1. SrCaMg4Si2Sn2 (Amm2, orthorhombic), at the lattice parameters of SrCaMg4Ga2Sn2: r²SCAN lowest optical phonon at the zone centre (negative if imaginary) 71.99 cm⁻¹
2. KBeAs (P-6m2): LDA computed smallest direct gap 0.892 eV
3. Nd2Ni2Ga (Immm): PBEsol density 8.556 g/cm³, mean distance to the nearest neighbour 2.653 Å, lattice constant a 4.161 Å, lattice constant b 5.236 Å, lattice constant c 8.474 Å, mean distance from the Nd site to its 15 nearest neighbours 3.174 Å
4. SrMg2Sn2 (I4/mmm, tetragonal): vdW-DF-cx lowest optical phonon at the zone centre (negative if imaginary) 52.08 cm⁻¹
5. Na2YBiO4 (P2/m, monoclinic), P = 5 GPa: r²SCAN (remark: without LO-TO splitting) highest zone-center phonon frequency 500 cm-1
6. HfTiSe2Te2 (P-3m1): rVV10 formation energy -0.88 eV/atom
7. Zn2GeSeS3 (Cm, monoclinic): PBEsol lowest optical phonon at the zone centre (negative if imaginary) 86.33 cm⁻¹, mean electronic relative permittivity 6.666, long-wavelength refractive index (mean over directions) 2.582
8. InAlSb2 (P-4m2, tetragonal), (001) biaxial strain, ε_∥ = +1.6%, ε_⊥ = 0: PET-MAD-S 1.6+D3(BJ) (machine-learned potential) energy relative to the unstrained cell 5.310 meV/atom, mean in-plane stress, positive in tension 1.633 GPa